Calculated properties

Calculations on a Bi3SbTe6(010) slab in P21/m (d_slab = 6.5 Å) with HISS (remark: doubtful: it includes the strain energy of another functional's geometry) yield a surface energy of 0.36 J/m^2.
Calculations on the (110) surface of Zr2Ni2GaSb in I-42d (8.4 Å film) with MACE-MPA-0 (machine-learned potential) yield a surface energy of 1.53 J/m^2.
Calculations on a (110)-oriented surface of cadmium cyanamide (CdCN2) in I-42d (d_slab = 3.4 Å) with LDA yield a conduction band minimum below the vacuum level of 3.27 eV.
Calculations on a TiSiNbGe3(100) slab in C2 (d_slab = 8.6 Å) with rVV10 yield a workfunction of 4.48 eV.